Calculated properties

According to RPBE//r²SCAN+rVV10, the etch step *Hf + *OH + HF(g) + HF(g) → *Hf-F + HF(g) + H2O(g) (HF turning OH into H2O, with a second HF as the proton's relay) on hydroxylated m-HfO2(-111) with terminal and bridging OH coverages of 2.3 and 2.3 nm⁻², respectively (1.31 nm² cell) (remark: not checked against measurements; a better way to the gas may need less; no saddle was found) has an overall barrier (largest rise from any state to a later one, desorption included) of 1.09 eV.
According to r²SCAN on HSE06 geometries, the Cu(i)–Zr(Si) complex in low quartz (SiO2) (charge +2, spin 1/2, about C1 symmetry, nucleus: O with 1 Si at 1.66 Å, 1 Cu at 1.88 Å and 1 Zr at 2.06 Å, 1.88 Å from the atom with the most spin) has a quadrupole coupling eQVzz/h of ¹⁷O of 4.36 MHz and a net spin on the atom (in its Voronoi cell) of 0.087 electrons.
According to r²SCAN+rVV10//rev-vdW-DF2, the reaction ZrBr4* + AlI3* → AlBrI3* + ZrBr3* on Al-terminated D023-ZrAl3(110) (remark: this method puts whole depositions too far uphill) has a reaction energy (each species adsorbed separately) of 1.61 eV.
At the r2SCAN level, Pt impurity at the Σ5 (210)[001] symmetric tilt grain boundary in face-centered cubic Cu (most stable site, one solute atom per 0.86 nm²) shows a shortest Pt-Cu distance from the solute of 2.64 Å, a Bader charge of the Pt solute of -0.68 e and a Voronoi volume of the Pt solute of 13.8 Å³.
According to PBEsol on r²SCAN geometries, Cd(i) in tetragonal WSi2 (I4/mmm) (remark: not checked against measurements; may not be converged with the cell's size; a lower, disordered structure isn't counted; it pushes an atom of Si off its site) has a solution energy (against bulk Cd) of 8.08 eV.
At the LAK on r²SCAN geometries level, an O atom (bonded to 1 Ga and 2 Zn at 1.79 to 1.92 Å) in amorphous Ga-Zn oxide (Ga:Zn = 1:1) (defect-free, quenched sample 6) (remark: such values missed their lab check; a learned potential made the glass) shows a quadrupole coupling C_Q of ¹⁷O of 4.90 MHz.
At the LDA + Kubo-Greenwood on PBEsol geometries level, B atoms dispersed at random in the lattice interstices of cubic RuAl (Pm-3m) (2.8 per 100 lattice sites, atoms at rest, averaged over directions) (remark: not checked against measurements) shows a residual resistivity of 8.3 μΩ cm and a residual resistivity per defect concentration of 2.9 μΩ cm per % of sites.
At the HSE06-D3(BJ)//r²SCAN+rVV10 level, the etch step (*Si)Ge(OH)3 + H2O(g) → *SiH + Ge(OH)4(g) (H2O breaking the last Ge-Si back bond; once the site has reacted with 2 H2O) on Si0.5Ge0.5(100)-(2×1), with one H on each dimer atom (at the Ge that starts bonded to O at 1.78, O at 1.79, O at 1.80 and Si at 2.39 Å, whose 2.39 Å bond breaks, 1.22 nm² cell) (remark: its k-points omit Γ, so the gap may be too wide; may include the relief of strain in an etched pit; one random arrangement of the alloy) shows a calculated gap of the thin slab with its surface states (after the step, with any gaseous product gone) of 2.24 eV and a lowest unoccupied level of the slab (after the step, with any gaseous product gone, relative to vacuum) of -3.05 eV.
According to rev-vdW-DF2, the reaction RhCl(CO)2* → RhCl(CO)* + CO* on Si-terminated MnP-type RhSi(011) (axes b < a < c) precovered with 3.8 N(CH3)2 per nm² (1.58 nm² cell) (remark: this method missed its lab check on clean surfaces' barriers) has an activation barrier from the adsorbed reactant of 0.97 eV, an energy of the transition state relative to the gas-phase reactant of -2.36 eV and an energy of the transition state less that on the clean surface, both relative to the gas of 0.65 eV.
At the HSE06 level, the Sc(Si)–P(C) complex in 4H-SiC (4H polytype, charge +1, spin 1/2, on the quasi-cubic site of C and the quasi-cubic site of Si, about Cs symmetry, nucleus: Sc with 4 C at 2.07 to 2.37 Å and 1 P at 2.43 Å, part of the defect, 2.14 Å from the atom with the most spin) (remark: transition-metal guests' couplings missed their lab check) shows a principal ⁴⁵Sc hyperfine value (smallest in size) of 11.7 MHz, a principal ⁴⁵Sc hyperfine value (middle in size) of 16.3 MHz, a principal ⁴⁵Sc hyperfine value (largest in size) of 111 MHz and a core-polarization part of the isotropic ⁴⁵Sc hyperfine coupling of -13.9 MHz.
At the r2SCAN level, a Ga dangling bond with three N back-bonds plus an added O atom near the interface between SiO2 and the polar faces of Al0.25Ga0.75N (0.6 Å into the Al0.25Ga0.75N from interface 1, the metal face, (0001), of Al0.25Ga0.75N against SiO2) (remark: one site in one model; the site was built around H, so may be tight; a lower structure may be missing; the passivant doesn't stay bonded at the defect; the defect moves or rebonds away from this site; not checked against measurements) shows a binding energy (positive if bound) relative to a free O atom (charge +1 before and after) of 2.76 eV and a binding energy (positive if bound) relative to a free O atom (Fermi level at the VBM of Al0.25Ga0.75N) of 2.76 eV.
At the optB88-vdW//rev-vdW-DF2 level, the CH3N(CH2)CH3* → CH3N(CH2)CH2* + H* step on the (001) face of Al/Cu-terminated η2-CuAl, indexed with b < c < a (remark: not checked against measurements) shows a reaction energy (each species adsorbed separately) of -0.10 eV.
According to HSE06, the Hf(Si)–C(Si) complex in β-Si3N4 (in its lowest form at each charge) (remark: not checked against measurements) has a transition level above valence band (0/-1) of 3.51 eV, a pressure coefficient of the transition level's height above the valence band (0/-1) of 8 meV/GPa and a pressure coefficient of the transition level's depth below the conduction band (0/-1) of 6 meV/GPa.
According to r2SCAN, Nb(i) in cubic HfC (Fm-3m) (remark: not checked against measurements) has a solution energy (against bulk Nb) of 9.65 eV.
According to RPBE on r²SCAN geometries, In diffusing by the vacancy mechanism in trigonal Ni2Al3 (P-3m1) (on Al's site, paired with a vacancy of Al) (remark: the same calculation in r2SCAN missed its lab check; an upper bound) has an activation energy of diffusion at a fixed vacancy concentration of 0.63 eV.
According to r2SCAN, Ge (Fd-3m) doped with 1.56 at.% substitutional O (6.8×10²⁰ cm⁻³) (periodic array of neutral dopants, at the undoped r2SCAN lattice, site symmetry mm2, no spin-orbit coupling, conduction band edge taken at L) (remark: not checked against measurements; another form is close in energy, and other methods may prefer it; its carriers are neither clearly free nor bound) has a shift on doping of the lowest level into which the conduction band edge splits of -0.115 eV, a spectral weight of the lowest level into which the conduction band edge splits of 18 %, a shift on doping of the second-lowest level into which the conduction band edge splits of -0.009 eV, a spectral weight of the second-lowest level into which the conduction band edge splits of 10 %, a shift on doping of the third-lowest level into which the conduction band edge splits of 0.070 eV and a spectral weight of the third-lowest level into which the conduction band edge splits of 24 %.
At the CCSD(T)//ωB97X-D3(BJ) level, the gas-phase dipolar dissociation e⁻ + Nb(SiH3)F4 → NbF4⁻ + SiH3⁺ + e⁻ (remark: not checked against measurements) shows a thermochemical threshold energy at 0 K of 8.18 eV.
According to harmonic transition-state theory on RPBE//rev-vdW-DF2, the reaction ScCp2* + AlH3Cl* → ScHCp2* + AlH2Cl* on Al/Sc-terminated Al3Sc(111) (remark: an adsorbate's ring lies on the surface, and has nearly left its metal; only an estimate, as no saddle converged) has a log10 of the backward rate constant in s⁻¹ (300 °C, per site at unit coverages) of 7.9.
At the r2SCAN level, In migration by the interstitial mechanism in HfSiO4 (I41/amd) (path: the lowest for long-range travel along one line, charge +1) (remark: a rival form or path lies close; not checked against measurements) shows a migration volume (positive if pressure raises the barrier) of 0.0 Å³, a slope of the migration barrier with tensile biaxial strain in the (001) plane of 5 meV/% and a slope of the migration barrier with tensile strain under uniaxial stress along [100] of 2 meV/%.
According to transition-state theory with Eckart tunneling on PBE0-D3(BJ)//ωB97X-D3(BJ), the gas-phase abstraction channel Ni(tmeda)Cl2 + Cl → Ni(CH3N(CH2)CH2CH2N(CH3)CH3)Cl2 + HCl (tmeda: tetramethylethylenediamine) (remark: not checked against measurements; spin-contaminated; part of the path wasn't followed, so the barrier may be higher; a lower saddle may exist) has a log10 of the rate constant in cm³ molecule⁻¹ s⁻¹ (100 °C, high-pressure limit) of -19.2, a log10 of the rate constant in cm³ molecule⁻¹ s⁻¹ (200 °C, high-pressure limit) of -17.9, a log10 of the rate constant in cm³ molecule⁻¹ s⁻¹ (300 °C, high-pressure limit) of -17.0 and a log10 of the rate constant in cm³ molecule⁻¹ s⁻¹ (400 °C, high-pressure limit) of -16.4.
At the HSE06 ΔSCF on r²SCAN+rVV10 geometries level, a surface Al atom (bonded to 3 N, and to O of the adsorbate; 1.9 Å below the adsorbate-free surface's top heavy atom; one of 2 alike) beside intact adsorbed acetic acid on AlN(0001) with a 3:4 ratio of adsorbed F to top-layer Al (coverage 1.00 per nm²) (remark: its lab check passed, but had no case like this; the slab has an unscreened polarization field; the slab's own field lowers the top's lines by roughly 0.55 eV against the substrate's; its calibration, in a metal, may not carry over; a bond of the surface opens) shows a core-level Al 2p3/2 binding energy (from the vacuum level of the adsorbate-free surface, calibrated to one measured line) of 80.50 eV.
At the PBEsol level, orthorhombic YCoSi2 (Cmcm) (remark: not checked against measurements) shows a squared Drude plasma energy (along a) of 24.3 eV², a squared Drude plasma energy (along b) of 7.85 eV² and a squared Drude plasma energy (along c) of 32.4 eV².
At the HISS level, Au(Ti) in tetragonal SrTiO3 (net spin 1 μB at charge 0 and 0 μB at charge -1) (remark: one charge is never the lowest (negative U); depends on the cell's size; may include a distortion of the host itself; this method missed its lab check) shows a transition level above valence band (0/-1) of 2.17 eV and a transition level below conduction band (0/-1) of 1.89 eV.
At the harmonic transition-state theory on RPBE//rev-vdW-DF2 level, the reaction Mo((CH3)3CN)2(N(CH3)2)2* → Mo((CH3)3CN)2(N(CH3)2)* + N(CH3)2* on Si-terminated tetragonal MoSi2(112) precovered with 2.4 N(CH3)2 per nm² (1.65 nm² cell) (remark: the surface itself rearranges; the layer rearranges into a higher form than its reference, and a lower one may exist; may be too fast, as any rise to the separated fragments isn't counted; the reactant is unbound in this method, so this means little) shows a log10 of the forward rate constant in s⁻¹ (200 °C) of -0.8, a log10 of the forward rate constant in s⁻¹ (300 °C) of 1.4 and a log10 of the forward rate constant in s⁻¹ (400 °C) of 3.0.
According to r2SCAN, Li diffusing by the vacancy mechanism in cubic Au (Fm-3m) (on Au's site, paired with a vacancy of Au) has a Bader charge of Li (at the transition state) of 0.89 e, a magnetic moment of Li (at the transition state) of 0 μB, a relaxation volume (at the transition state) of -6.7 Å³ and a shortest Li-Au distance (at the transition state) of 2.79 Å.
According to rev-vdW-DF2//r²SCAN+rVV10, the reaction Si2Cl6 → SiCl3* + SiCl3* (dissociative adsorption; SiCl3 = trichlorosilyl) on pristine RuO2(110) surface (1.18 nm² cell) (remark: not checked against measurements; its electronic state is in doubt; r2SCAN+rVV10's magnetism here may be an artefact) has an adsorption energy before reaction (negative if bound) of -1.13 eV, a reaction energy (from the separated reactants to the product) of -2.85 eV and a reaction energy (from the separated reactants to the product, at the best site found) of -5.34 eV.
At the G0W0@ωB97X-D3(BJ)//ωB97X-D3(BJ) level, gaseous Pt(CO)2(PF3) (name: dicarbonyl(trifluorophosphine)platinum) (remark: not checked against measurements) shows a binding energy of occupied level 1 (counted from the highest, with levels of like energy grouped) of 9.1 eV, a binding energy of occupied level 2 (counted from the highest, with levels of like energy grouped) of 9.8 eV, a binding energy of occupied level 3 (counted from the highest, with levels of like energy grouped) of 10.7 eV, a binding energy of occupied level 4 (counted from the highest, with levels of like energy grouped) of 14.4 eV, a binding energy of occupied level 5 (counted from the highest, with levels of like energy grouped) of 15.9 eV and a binding energy of occupied level 6 (counted from the highest, with levels of like energy grouped) of 16.3 eV.
At the PBEsol ΔSCF on r²SCAN+rVV10 geometries level, a surface Mo atom (bonded to 10 Mo, and to Mo of the adsorbate; level with the adsorbate-free surface's top heavy atom) beside intact adsorbed Mo(NMe2)4 on clean Mo(110) surface (coverage 0.89 per nm²) (remark: its lab check passed, but had no case like this; partly dissociated, with a bond stretched by over 18%) shows a core-level Mo 3d5/2 binding energy (from the Fermi level, calibrated to one measured line) of 227.73 eV and a core-level Mo 3d5/2 binding-energy shift (relative to the substrate's own line) of -0.17 eV.
At the HSE06 level, Sr on Hf's site in 1T-HfS2 (P-3m1) shows a distance from the Sr atom to its nearest neighbour, S (charge +2) of 2.95 Å, a displacement of the Sr atom from the lattice site (charge +2) of 2.16 Å, a distance from the Sr atom to its nearest neighbour, S (charge 0) of 2.74 Å, a displacement of the Sr atom from the lattice site (charge 0) of 1.37 Å, a distance from the Sr atom to its nearest neighbour, S (charge -2) of 2.78 Å and a displacement of the Sr atom from the lattice site (charge -2) of 0.04 Å.
According to BEEF-vdW on rev-vdW-DF2 geometries, an ordered monolayer of the carboxylic acid C7HF5O2 (R-COOH → RCOO* + H*, R = pentafluorophenyl, H* on a surface anion) on pristine (10-10) surface of wurtzite ZnO (remark: this kind of calculation missed its lab check) has a packing density with the lowest energy per molecule (out of 2.39, 2.98 and 3.98) of 2.98 molecules/nm².
According to r²SCAN with semicore states, an In atom (bonded to 5 O at 2.06 to 2.28 Å) in amorphous In-Ga-Zn oxide (In:Ga:Zn = 2:1:3) (defect-free, quenched sample 4) (remark: such values missed their lab check, which had only other elements; a learned potential made the glass) has a quadrupole coupling C_Q of ¹¹⁵In of -146 MHz.
At the PW6B95-D3(BJ)//ωB97X-D3(BJ) level, the reactant complex of the gas-phase reaction CoCp(CO) + Si(OOH)(OSiH3)3 → CoH(OOSi(OSiH3)3)Cp(CO) (triplet; second reactant: a molecular model of a hydroperoxide; surface modeled: silica) (remark: not checked against measurements) shows an enthalpy at 298 K relative to the separated reactants of -48.4 kJ/mol.